DFT results

Q: What does HSE06 hybrid DFT give for N on O's site in ZrO2 in Pca21 (on the 4a site with 3 Zr + 1 O neighbours at a mean 2.23 Å, with the pure elements as reservoirs) (remark: not checked against measurements)?
A: The formation energy E<sub>f</sub> of the defect with charge 0 for a Fermi level at the top of the valence band is 5.35 eV and the formation energy E<sub>f</sub> of the defect with charge -1 for a Fermi level at the top of the valence band is 7.52 eV.

Q: What does r2SCAN with HSE06 band edges + a polaron self-interaction correction give for Y<sub>Si</sub> in quartz (SiO<sub>2</sub>) in No. 154 (best-case growth conditions for incorporation, μ_Y = -8.58 eV and μ_Si = -6.86 eV with the elemental standard states as zero) (remark: not converged with the cell's size; not checked against measurements)?
A: The formation energy E<sub>f</sub> of the defect with charge 0 for a Fermi level at the top of the valence band is 3.68 eV.

Task: estimate the r2SCAN with HSE06 band edges result for Cu<sub>i</sub> in ζ-Nb<sub>2</sub>O<sub>5</sub> (under the most favourable growth conditions for the dopant, Δμ_Cu = 0 eV relative to the elemental phase) (remark: a lower state may be missing; an unsure finite-size correction; not checked against measurements).
Answer: formation energy E<sub>f</sub> of the defect with charge +5 for a Fermi level at the top of the valence band -6.96 eV

Q: What does r2SCAN with HSE06 band edges give for Nb<sub>In</sub> in rhombohedral ZnInGaO<sub>4</sub> in No. 160 (best-case growth conditions for incorporation, μ_Nb = -2.75 eV and μ_In = -0.02 eV with the elemental standard states as zero) (remark: not checked against measurements)?
A: The formation energy E<sub>f</sub> of the defect with charge +2 for a Fermi level at the top of the valence band is -4.46 eV and the ΔH<sub>f</sub> (E<sub>F</sub> = E<sub>VBM</sub> + E<sub>g</sub>/2) is -1.43 eV.

Q: What does HSE06 hybrid DFT give for Cu<sub>i</sub> in ZnTe (μ<sub>i</sub> = μ<sub>i</sub>(pure element) for every species) (remark: a lower state may be missing; the guest may have taken a host atom's site; not checked against measurements)?
A: The formation energy E<sub>f</sub> of the defect with charge -1 for a Fermi level at the top of the valence band is 4.04 eV.

Task: estimate the r2SCAN with HSE06 band edges result for Ga<sub>Al</sub> in monoclinic ScAl<sub>7</sub>N<sub>8</sub> in No. 8 (ordered alloy, lattice site 2a, coordination shell N ×4 at avg. 1.91 Å, best-case growth for forming this defect, Δμ(Ga) = 0 eV, Δμ(Al) = -1.96 eV w.r.t. the pure elements) (remark: the host itself is unstable; the chemical potentials are unsure; an unsure finite-size correction; not checked against measurements).
Answer: formation energy E<sub>f</sub> of the defect with charge -3 for a Fermi level at the top of the valence band 16.88 eV

Task: estimate the r2SCAN+rVV10 with HSE06 band edges result for B<sub>i</sub> in InSb (under the most favourable growth conditions for the dopant, Δμ_B = 0 eV relative to the elemental phase) (remark: an unsure finite-size correction; a lower state may be missing; not checked against measurements).
Answer: formation energy E<sub>f</sub> of the defect with charge +1 for a Fermi level at the top of the valence band 3.19 eV, formation energy E<sub>f</sub> of the defect with charge -1 for a Fermi level at the top of the valence band 4.44 eV and ΔH<sub>f</sub> (E<sub>F</sub> = E<sub>VBM</sub> + E<sub>g</sub>/2) 3.37 eV

Q: What does r2SCAN+rVV10 with HSE06 band edges + a hydrogenic model with r2SCAN's band mass give for interstitial Na in 2H-WS2 in P63/mmc (in the growth that favours it most, with chemical potentials relative to the elements of -1.22 eV for Na) (remark: a lower state may be missing; not checked against measurements)?
A: The formation energy E<sub>f</sub> of the defect with charge 0 for a Fermi level at the top of the valence band is 1.72 eV.

Task: estimate the r2SCAN+rVV10 with HSE06 band edges result for Ti<sub>Sb</sub> in alpha-Sb<sub>2</sub>Te<sub>3</sub> (best-case growth conditions for incorporation, μ_Ti = -2.06 eV and μ_Sb = 0 eV with the elemental standard states as zero) (remark: an unsure finite-size correction; the defect may not keep this charge in a larger cell; not checked against measurements).
Answer: formation energy E<sub>f</sub> of the defect with charge -1 for a Fermi level at the top of the valence band 1.08 eV

Task: estimate the r2SCAN+rVV10 with HSE06 band edges result for Ni<sub>In</sub> in InAs (best-case growth conditions for incorporation, μ_Ni = -0.37 eV and μ_In = -0.46 eV with the elemental standard states as zero) (remark: the defect may not keep this charge in a larger cell; not checked against measurements).
Answer: formation energy E<sub>f</sub> of the defect with charge +1 for a Fermi level at the top of the valence band 2.07 eV and formation energy E<sub>f</sub> of the defect with charge -2 for a Fermi level at the top of the valence band 3.20 eV

Q: What does r2SCAN+rVV10 with HSE06 band edges + a hydrogenic model with r2SCAN's band mass give for Au on Ge's site in alpha-GeTe in R3m (with chemical potentials relative to the elements of 0 eV for Au and 0 eV for Ge) (remark: not checked against measurements)?
A: The formation energy E<sub>f</sub> of the defect with charge 0 for a Fermi level at the top of the valence band is 0.42 eV.

Task: estimate the r2SCAN+rVV10 with HSE06 band edges result for In on Al's site in AlSb in F-43m (in the growth that favours it most, with chemical potentials relative to the elements of -0.41 eV for In and -0.48 eV for Al) (remark: not checked against measurements).
Answer: formation energy E<sub>f</sub> of the defect with charge 0 for a Fermi level at the top of the valence band 0.06 eV and ΔH<sub>f</sub> (E<sub>F</sub> = E<sub>VBM</sub> + E<sub>g</sub>/2) 0.06 eV